{"formula": "elementary step CH3NHCH2C* + * → CH3NHCHC* + H* on Ni(111)", "xc": "RPBE//rev-vdW-DF2", "remark": "not checked against measurements", "reaction energy with each species adsorbed separately [eV]": 0.02}
{"formula": "reaction cyclo[CCHCHCHCHCH]* → cyclo[CCCHCHCHCH]* + H* on Si-terminated TiSi(210) (axes b < c < a)", "xc": "optB88-vdW//rev-vdW-DF2", "remark": "not checked against measurements", "reaction energy with each species adsorbed separately [eV]": 0.44}